DFT results

With rev-vdW-DF2//r²SCAN+rVV10, we obtain for the reaction Cl* + H* → HCl(g) (recombinative desorption; both atoms leave one Si atom) with both atoms from the first of two neighbouring top atoms that aren't dimerised (SiH-Cl and SiH-H) on Si(001)-2×1, otherwise covered with H, at +3.0% in-plane strain (2.51 nm² cell) (remark: not checked against measurements) a reaction energy to the separated products of 2.33 eV, a reaction energy to the adsorbed products, before desorption of 2.05 eV and a desorption energy of the gaseous product of 0.28 eV.